Computed values

Q: What does the Wannier-Mott model (on r2SCAN's masses and permittivity) give for AsCsK2 (Fm-3m)?
A: The binding energy of the exciton by the Wannier-Mott model is 0.051 eV and the radius of the exciton by the Wannier-Mott model is 23.1 Å.